Computed values

DFT-r2SCAN gives orthorhombic La3Zn4Al4 [Immm] (remark: metallic, and in good metals electrons carry most of the heat) a B/G ratio of 1.62, a longitudinal sound velocity of 4.86 km/s, a transverse acoustic velocity of 2.83 km/s, an average sound velocity of 3.14 km/s, a Debye temperature T_D of 332 K and a κ_ph,min of 0.74 W/mK. r2SCAN+U gives tetragonal CaMn2O4 [I41/a] a magnetisation μ_0M of 1.09 T.